First-principles data

Compound	Space group	Functional	Result	measured
K3Sc2PaSe6	C2/m	r2SCAN+rVV10	max. atomic-sphere spin moment m_s 1.10 μB	-
Ta5Cr	No. 12	r²SCAN	max. atomic-sphere spin moment m_s 0.60 μB	-
TiCuSi	No. 189	r²SCAN	max. atomic-sphere spin moment m_s 0.60 μB	-
Sc2CoCuSn2	No. 156	r²SCAN	max. atomic-sphere spin moment m_s 1.53 μB	-
K2BaOsO5	No. 71	r²SCAN	max. atomic-sphere spin moment m_s 0.73 μB	-
BaMnIrP2	No. 119	r²SCAN	max. atomic-sphere spin moment m_s 2.97 μB	-
MnGeN2	No. 33	r²SCAN	max. atomic-sphere spin moment m_s 3.86 μB; average spin splitting in the highest 1 eV of occupied states 0.022 eV; average spin splitting in the lowest 1 eV of unoccupied states 0.007 eV; altermagnetic stabilisation energy, min E_other − min E_AM 34 meV per magnetic atom	ordered moment 3.5 μB (for Mn, 298 K)
CuTa2O6	No. 12	r2SCAN+U	max. atomic-sphere spin moment m_s 0.74 μB	-
KMg2FeAlSi3O12	No. 1	r2SCAN+U	max. atomic-sphere spin moment m_s 3.22 μB	-
ScTiGa2	No. 123	r²SCAN	max. atomic-sphere spin moment m_s 0.34 μB	-
Sr2PdIrO6	No. 12	r²SCAN	max. atomic-sphere spin moment m_s 1.03 μB	-
Zr2Fe2Al	No. 71	r²SCAN	max. atomic-sphere spin moment m_s 1.97 μB	-
Sc3Co2In3	No. 189	r²SCAN	max. atomic-sphere spin moment m_s 1.40 μB; altermagnetic stabilisation energy, min E_other − min E_AM -3.1 meV per magnetic atom	-
AuCrS2	R-3m	r²SCAN	max. atomic-sphere spin moment m_s 2.74 μB	-
Cs2RbCo2F7	Imm2	r2SCAN+U	max. atomic-sphere spin moment m_s 2.63 μB; altermagnetic stabilisation energy, min E_other − min E_AM -26 meV per magnetic atom	-
TlIrIO6	No. 149	r²SCAN	max. atomic-sphere spin moment m_s 0.43 μB	-
NiAlTeO6	P42nm	r2SCAN+U	max. atomic-sphere spin moment m_s 1.03 μB; altermagnetic stabilisation energy, min E_other − min E_AM -34 meV per magnetic atom	-
Ta2MnFe5B2	P4/mbm	r²SCAN	max. atomic-sphere spin moment m_s 2.73 μB; average spin splitting in the highest 1 eV of occupied states 0.021 eV; average spin splitting in the lowest 1 eV of unoccupied states 0.027 eV	-
KTl3Pu2Se6	C2/m	r2SCAN+rVV10	max. atomic-sphere spin moment m_s 4.32 μB	-
CaMn2O4	No. 11	r2SCAN+U	max. atomic-sphere spin moment m_s 3.31 μB; altermagnetic stabilisation energy, min E_other − min E_AM -1.4 meV per magnetic atom	CaMn2O4 (orthorhombic, Pbcm): ordered moment 3.6 μB (for Mn, 4.2 K)
starovaite (KCu5V3O13)	-	r2SCAN+U	max. atomic-sphere spin moment m_s 0.72 μB	-
Mn2PdAu2	No. 12	r²SCAN	max. atomic-sphere spin moment m_s 4.17 μB	-
Tl3Co2PaO6	No. 12	r2SCAN+U	max. atomic-sphere spin moment m_s 2.63 μB	-
Ca2AgUS5	Cmc21	r²SCAN	max. atomic-sphere spin moment m_s 1.19 μB; altermagnetic stabilisation energy, min E_other − min E_AM -2.7 meV per magnetic atom	-